Formula  Space group  Case  Theory  Remark  Result
Cu₅Co  P2/m  (001) surface, 6.2 Å film  MEAM (force field)  -  surface energy 1.20 J/m²
AlZnPd  F-43m  (110) surface, 4.1 Å film  GGA-PBEsol  -  work function 4.34 eV
L12-ordered NiPt₃  -  (111) surface, 4.5 Å film  GGA-PBE  not the ground state  net moment 0.40 μB per atom
ZrHfGe₂S₂  P4mm  neutral Zr vacancy (VZr), 24-atom cell, from the pure elements  TPSS  doubtful: it includes the strain energy of another functional's geometry  defect formation energy 3.75 eV